monoclinic RhNiRbS3 [P21/m] was studied in DFT-r2SCAN, where its nearest neighbours (Ni–S) equals 2.18 Å, its nearest neighbours (Rh–S) equals 2.37 Å and its nearest neighbours (Rb–S) equals 3.31 Å.
Within r2SCAN+rVV10, monoclinic MnCe4Br5 [C2/m] is found to have a hole mass (along b) of 2.7 m_e and a hole mass (at 4° from c) of 23 m_e.
Within DFT-r2SCAN, tetragonal Pd2SrSi2 [I4/mmm] is found to have a shear modulus of 47.1 GPa, a Young's modulus of 122 GPa, a Poisson ratio of 0.30, a density of 6.40 g/cm³, a hydrostatic bulk modulus of 100 GPa and a universal anisotropy index of 0.27.
orthorhombic IrRhHf2Ge2 [Pmc21] was studied in DFT-r2SCAN, where its nearest neighbours (Rh–Ge) equals 2.48 Å, its nearest neighbours (Ir–Ge) equals 2.49 Å and its nearest neighbours (Hf–Ge) equals 2.79 Å.
rhombohedral Y2H4S [R-3m] was studied in DFT-r2SCAN, where its elastic constant (C11) equals 203 GPa, its elastic constant (C12) equals 51.4 GPa, its elastic constant (C13) equals 31.9 GPa, its elastic constant (C33) equals 187 GPa, its elastic constant (C44) equals 51.2 GPa and its elastic constant (C14) equals 8.9 GPa.
ScMgSi [Pnma] was studied in DFT-r2SCAN, where its nearest neighbours (Mg–Si) equals 2.66 Å and its nearest neighbours (Sc–Si) equals 2.82 Å.
Within r2SCAN+rVV10, triclinic InPSe3S [P1] is found to have a volume of 27 Å³/atom.
Within DFT-r2SCAN, MnRh7 [Fm-3m] is found to have an electrons per atom (filled shells, Mn 3d) of 5.5, a band centre from the Fermi level (filled shells, Mn 3d) of -2.73 eV, an electrons per atom (filled shells, Rh 4d) of 8.2 and a band centre from the Fermi level (filled shells, Rh 4d) of -2.96 eV.
trigonal CrHgKCl6 [P-31c] was studied in DFT-HSE06, where its computed band gap equals 3.9 eV.
LiTlMgBr4 [P21/m] was studied in r2SCAN+rVV10, where its mean Bader charge (Li) equals 0.90 e, its mean Bader charge (Tl) equals 0.73 e, its mean Bader charge (Mg) equals 1.69 e and its mean Bader charge (Br) equals -0.83 e.
La2PdO5 [I4/m] was studied in DFT-r2SCAN, where its volume equals 15 Å³/atom.
Within r2SCAN+U, AgPu4O12 [P-1] is found to have an electrons per atom (filled shells, O 2p) of 4.4 and a band centre from the valence band top (filled shells, O 2p) of -3.23 eV.